Computed values

Mo4WRu [P4/mmm]; HSE06; density of states within about 0.2 eV of the Fermi energy 0.690 states/eV per atom
ZnRhF6 [R-3], +2.4% biaxial strain in the (0001) plane; SevenNet-0 (machine-learned potential) (remark: without LO-TO splitting); highest-frequency Γ mode without LO–TO splitting 588 cm^-1
In4NPAs2 [I-4, #82]; PET-OMAD-S+D3(BJ) (machine-learned potential); shear modulus (VRH average) 31.26 GPa; modulus of elasticity (Hill average) 82.27 GPa; stiffness matrix element C11 102.8 GPa; stiffness matrix element C12 60.49 GPa; stiffness matrix element C13 61.60 GPa; stiffness matrix element C33 98.28 GPa
CrMo2W [F-43m, #216], -2.25% biaxial strain in the (001) plane, other dimensions held; LDA; E(ε) − E(0) 33.47 meV atom⁻¹; direction-averaged in-plane stress σ_ip (positive for tension) -18.00 GPa
W3Fe5 [R32, #155]; PBEsol; enthalpy of formation 0.07 eV per atom
KNaSrSn [F-43m]; PBEsol (remark: doubtful); conduction-band effective mass 0.24 mₑ
AlGaInAs3 [Cm, #8]; PET-OMAD-S+D3(BJ) (machine-learned potential); θ_D^el 284.4 K
NaSbSe3 [C2/m]; HSE06; computed E_gap 1.83 eV
GeHfO4 [P21/c, #14]; r2SCAN; conduction-band effective mass 0.45 mₑ
Ga2CaSiPN3 [Cm, #8]; PBEsol; direction-averaged optical dielectric constant 7.526; long-wavelength refractive index n_∞ averaged over polarisation directions 2.743
KAsF4 [C2, #5]; r2SCAN+D3(BJ)-ATM; low-frequency dielectric constant 6.0
TiSeTe [P63mc], on the lattice of ZrSeTe; r2SCAN+D3(BJ); lowest zone-center optical phonon frequency (negative if imaginary) 11.19 cm^-1